Computed values

low-density non-crystalline InGaZnO4 (mass density 4.75 g/cm³), O atom (neighbours Ga at 1.84 Å (which has 4 O), In at 2.08 Å (5 O), In at 2.13 Å (5 O)), defect-free, quenched sample 4, 1 eV broadening, energy scale calibrated to ZnO's measured peak; LAK with a full core hole on r2SCAN geometries (remark: such values missed their lab check; a learned potential made the glass); rising-edge energy at 0.25 Mb in the O K-edge absorption spectrum: 531.29 eV; normalized first moment of the O K-edge XAS spectrum over 528–548 eV: 538.57 eV; position of the 1st of 3 absorption peaks at the O K edge: 533.8 eV; energy position of oxygen K-edge XANES peak 2 of 3: 537.2 eV; E_peak (O K-edge absorption, peak 3 of 3): 545.9 eV